Computed values

Within rev-vdW-DF2, VP2 (C2/m) (remark: not checked against measurements) is found to have a ΔGf at T = 200 °C (harmonic, reference states: solid V, black P) of -0.620 eV/atom, a ΔGf at T = 300 °C (harmonic, reference states: solid V, black P) of -0.613 eV/atom and a ΔGf at T = 400 °C (harmonic, reference states: solid V, black P) of -0.605 eV/atom.
C40 TaSi₂ (P6₄22) was studied in r²SCAN+rVV10//rev-vdW-DF2 (remark: not checked against measurements), where its ΔGf(200 °C), harmonic approximation equals -0.471 eV/atom, its ΔGf(300 °C), harmonic approximation equals -0.469 eV/atom and its ΔGf(400 °C), harmonic approximation equals -0.466 eV/atom.
Within optB88-vdW//rev-vdW-DF2, FeB-type TiSi (remark: not checked against measurements) is found to have a ΔGf(200 °C), harmonic approximation of -0.672 eV/atom, a ΔGf(300 °C), harmonic approximation of -0.667 eV/atom and a ΔGf(400 °C), harmonic approximation of -0.662 eV/atom.
Within rev-vdW-DF2, Rh3 Si4 (Pnma) (remark: not checked against measurements) is found to have a ΔGf(200 °C), harmonic approximation of -0.673 eV/atom, a ΔGf(300 °C), harmonic approximation of -0.673 eV/atom and a ΔGf(400 °C), harmonic approximation of -0.673 eV/atom.